crystal & space group & system & functional & result \\
\hline
IrCo(10-11) surface & No. 164 & film 8.8 angstroms in thickness & HISS & N(E) within ~0.2 eV of EF 0.353 states/eV per atom; spin polarization P close to the Fermi level 23.48 %; maximum atom-resolved spin moment 2.277 μ_B \\
LiBaOH & No. 129 & - & r2SCAN & cell length a 3.900 Å; unit-cell edge length c 7.677 Å \\